Crystal & System & Method & Remark & Result \\
\hline
hydroxylated α-cristobalite SiO$_2$(101) with 4.9 single silanols per nm² & reaction O-Cu(dmap)* + H2O → O-Cu(OH)* + Hdmap (co-reactant's ligand exchange; following O-H* + Cu(dmap)2 → O-Cu(dmap)* + Hdmap; the grafted Cu is bonded to one O and one OH of the surface; dmap = 1-dimethylamino-2-propoxo), 1.63 nm² cell & rev-vdW-DF2//r2SCAN+rVV10 & not checked against measurements; the reference surface relaxed to a lower form & adsorption energy prior to reaction, negative for binding -0.70 eV; E(separated products) − E(separated reactants) 1.33 eV; energy of the adsorbed products relative to the separated reactants, before desorption -0.16 eV; desorption energy of the gaseous product 1.49 eV \\
Si(100)-(2×1), with one H on each dimer atom & reaction Si-H* + Ta(NtBu)(NEt2)3 → Si-Ta(NtBu)(NEt2)2* + HNEt2 (ligand exchange on a hydrogen-ended surface), 1.18 nm² cell & rev-vdW-DF2//r2SCAN+rVV10 & not checked against measurements & adsorption energy prior to reaction (negative values indicate binding) -0.97 eV; net energy change from isolated reactants to isolated products -0.07 eV; ΔE from infinitely separated reactants to infinitely separated products for the best of the sites tested -0.48 eV; reaction energy ΔE$_r$ before product desorption, referenced to the separated reactants -0.50 eV; desorption energy of the gas-phase product 0.43 eV \\
amorphous HfO2 with 6.7 OH per nm² & reaction O-AlCl2* + H2O → O-AlCl(OH)* + HCl (co-reactant's ligand exchange; following O-H* + AlCl3 → O-AlCl2* + HCl; the grafted Al is bonded to one O and one OH of the surface), 1.19 nm² cell & r2SCAN+rVV10 & not checked against measurements; one patch of a glass that a learned potential made & adsorption energy prior to reaction (negative values indicate binding) -1.01 eV; net energy change from isolated reactants to isolated products 0.40 eV; ΔE from infinitely separated reactants to infinitely separated products for the best of the sites tested 0.33 eV; reaction energy ΔE$_r$ before product desorption, referenced to the separated reactants -0.05 eV; desorption energy of the gas-phase product 0.45 eV \\
hydrogen-passivated germanium (001) surface with 2×1 periodicity & reaction CH3(g) + H* → CH4(g) (abstraction by a radical) at a surface Ge atom, 2.56 nm² cell & RPBE//r2SCAN+rVV10 & not checked against measurements & adsorption energy prior to reaction, negative for binding 0.15 eV; E(separated products) − E(separated reactants) -1.70 eV; energy of the adsorbed products relative to the separated reactants, before desorption -1.62 eV; desorption energy of the gaseous product -0.09 eV \\
otherwise H-covered 3C-SiC(001)-2×1 & reaction SiH2(g) + CH3* → CH2(SiH3)* (insertion in a surface bond) at a surface Si atom, a neighbouring Si bears H, 1.52 nm² cell & r2SCAN+rVV10 & not checked against measurements; a structure isn't fully relaxed & adsorption energy prior to reaction, negative for binding -0.39 eV; E(product) − E(separated reactants) -2.76 eV \\
bare Al(111) & reaction AlMe3 → AlMe2* + Me* (dissociative adsorption), 1.10 nm² cell & RPBE//r2SCAN+rVV10 & not checked against measurements & adsorption energy prior to reaction, negative for binding 0.17 eV; E(product) − E(separated reactants) 0.28 eV \\
β-phase Si$_3$N$_4$ (0001) surface functionalized with NH$_2$ at 6.0 groups/nm² and NH at 6.0 groups/nm² & etch step (*N)SiF3 + H(g) → *N• + SiHF3(g) (H• breaking the last Si-N back bond, from the Si side; once the site has reacted with 2 HF), 1.50 nm² cell & RPBE//r2SCAN+rVV10 & not checked against measurements & pre-reaction adsorption energy (negative = favorable) 0.06 eV; net energy change from isolated reactants to isolated products -0.24 eV; reaction energy before product desorption (relative to isolated reactants) -0.09 eV; desorption energy of the gas-phase product -0.15 eV \\
hydroxylated monoclinic ZrO2(-111), with 2.3 terminal OH, 2.3 bridging OH and 2.3 H2O per nm² & reaction O-H* + SiH3(NiPr2) → O-SiH3* + HNiPr2 (first ligand exchange), 1.33 nm² cell & RPBE//r2SCAN+rVV10 & not checked against measurements; other bonds change too & adsorption energy prior to reaction, negative for binding 0.97 eV; E(separated products) − E(separated reactants) 0.22 eV; energy of the adsorbed products relative to the separated reactants, before desorption 0.37 eV; desorption energy of the gaseous product -0.15 eV \\
hydroxylated α-Al$_2$O$_3$ substrate, (0001) face, bridging OH site density 15.3 nm⁻² & reaction O-H* + [Cu(iPr-amd)]2 → O-Cu2(iPr-amd)* + HiPr-amd (first ligand exchange; iPr-amd = N,N'-diisopropylacetamidinato), 1.37 nm² cell & HSE06-D3(BJ)//r2SCAN+rVV10 & not checked against measurements & adsorption energy prior to reaction, negative for binding -1.92 eV; E(separated products) − E(separated reactants) -0.20 eV; E$_{rxn}$ at the most stable site found (separated products vs. separated reactants) -0.32 eV; energy of the adsorbed products relative to the separated reactants, before desorption -0.73 eV; desorption energy of the gaseous product 0.53 eV \\